DFT results

Task: estimate the r²SCAN+rVV10 result for KAg2FeV2O8 [P-3m1].
Answer: formation energy -1.91 eV/atom

Q: What does DFT (PBE) give for Ca2Mg2Pd6Pt3Al6 [R-3m]?
A: The density ρ is 7.66 g/cm3, the energy above the lowest-energy combination of other phases is 54 meV/atom, the cohesive energy (E_coh) is 4.34 eV/atom and the total density of states (TDOS) at E_F is 0.41 per eV per atom.

Task: estimate the r²SCAN+rVV10 result for BeP2O6 (beryllium metaphosphate) [P43212].
Answer: magnetic moment per atom 0.00 μ_B/atom

Q: What does r²SCAN+U give for MoF4 (molybdenum tetrafluoride) [Im-3m]?
A: The formation energy is -2.55 eV/atom.

Task: estimate the r2SCAN meta-GGA result for BaSiF6 [R-3m].
Answer: density ρ 4.44 g/cm3 and cohesive energy (E_coh) 5.34 eV/atom
Experimentally, it has a density of 4.279 g/cm³ (288 K).

Task: estimate the DFT (PBE) result for Ag3NdTe3 [R-3] (no spin).
Answer: volume per atom 28.9 A^3/atom

Task: estimate the DFT (PBE) result for Ce3S4 [I-43d].
Answer: calculated band gap 0.00 eV

Task: estimate the r2SCAN meta-GGA result for LiBaBO3 [P21/c].
Answer: magnetic moment per atom 0.00 μ_B/atom

Task: estimate the r²SCAN+rVV10 result for BaRh4P4 [C2/m] (no spin).
Answer: formation energy -0.84 eV/atom

Q: What does r²SCAN+U give for Na4CuNi3O8 [C2/m]?
A: The density ρ is 4.74 g/cm3 and the energy above the lowest-energy combination of other phases is 26 meV/atom.

Task: estimate the r2SCAN meta-GGA result for B1 lithium chloride.
Answer: density ρ 2.10 g/cm3 and energy above the lowest-energy combination of other phases -2023 meV/atom
Experimentally, it has a density of 2040 kg/m³, or 2.04 g/cm³.

Task: estimate the r2SCAN meta-GGA result for PdPtTeO6 [P312].
Answer: density ρ 8.12 g/cm3 and cohesive energy (E_coh) 3.97 eV/atom

Task: estimate the DFT (PBE) result for Sr2VH6 [P-3m1].
Answer: site magnetic moment (max.) 1.67 μ_B, saturation magnetisation μ_0M_s 0.00 T and E(lowest non-FM order) − E(FM) -69.6 meV per magnetic atom

Q: What does r²SCAN+U give for NbMo2O6 [Pc]?
A: The formation energy is -2.40 eV/atom.

Task: estimate the r2SCAN meta-GGA result for KBeVO4 [I-4].
Answer: formation energy -2.67 eV/atom

Task: estimate the r²SCANh result for RbAuO2 [Cmcm].
Answer: magnetic moment per atom 0.00 μ_B/atom